We ran transition-state theory on PBEsol with r²SCAN+rVV10's prefactor on a single Ta adatom at a close-packed step of Ir(100) (remark: the same calculation in r2SCAN+rVV10 missed its lab check on barriers) and found that its Γ_hop per path for step descent at 25 °C is 1.6e-26 s⁻¹, its Γ_hop per path for step descent at 100 °C is 7.7e-19 s⁻¹, its Γ_hop per path for step descent at 250 °C is 4.4e-10 s⁻¹ and its Γ_hop per path for step descent at 400 °C is 3.1e-05 s⁻¹. We ran transition-state theory on r²SCAN+rVV10 on an isolated Ag adatom at the A step of stepped Au(111) (square microfacet) (remark: this method missed its lab check on barriers) and found that its Γ_hop per path for step descent at 25 °C is 4e+06 s⁻¹, its Γ_hop per path for step descent at 100 °C is 5.3e+07 s⁻¹, its Γ_hop per path for step descent at 250 °C is 1e+09 s⁻¹ and its Γ_hop per path for step descent at 400 °C is 5.1e+09 s⁻¹.